Simulation summary

## GeH4 adsorbed on the α-quartz SiO2 (0001) surface (9.7 geminal silanols nm⁻²), adsorbed as the whole molecule, 0.70 per square nanometre
RPBE-D3//r2SCAN+rVV10 results
remark: the same calculation in r2SCAN+rVV10 missed its lab check
adsorption energy E_ads (negative = exothermic): -0.18 eV